2H-WSe2, Nb atom occupying a W lattice site complexed with a N atom occupying a Se lattice site, 2H polytype, at the measured lattice, charge -1, Cs symmetry, local vibrational mode: the 3rd highest of 3 | RPBE | harmonic vibrational frequency 543 cm⁻¹
amorphous SiO2 with 4.1 OH per nm², band of the symmetric Si-O stretch of OH bonded to Si (mixed with the Si-O stretch of OH bonded to Si; bend of OH bonded to Si; one mode per cell) at the reacting site before the step O-H* + SiMe3Cl → O-SiMe3* + HCl, 1.5 nm² cell | r2SCAN+rVV10 (remark: such values missed their lab check in r2SCAN+rVV10; one small patch, and a learned potential made the glass) | harmonic frequency 967 cm⁻¹
2H-MoS2, Re atom occupying a Mo lattice site complexed with a N atom occupying a S lattice site, 2H polytype, at the measured lattice, charge 0, Cs symmetry, local vibrational mode: the highest of 4 | GGA-PBEsol | harmonic vibrational frequency 579 cm⁻¹
α-Al2O3(0001) (hydroxylated, bridging OH: 15.3 nm⁻²), band of the Hf-O stretch of OH bonded to Hf (mixed with the motion of the slab's own bonds; 3 modes per cell) at the reacting site before the step O-H* + O-Hf(OH)3* → (O)2Hf(OH)2* + H2O (earlier: HfCl4 binds at O-H and loses Cl as HCl, then H2O replaces the grafted group's Cl with OH, releasing HCl (three times)), 1.4 nm² supercell | rev-vdW-DF2 (remark: such values missed their lab check in r2SCAN+rVV10; less sure, as it couples to atoms that were held) | intensity-weighted centroid of the harmonic frequencies 581 cm⁻¹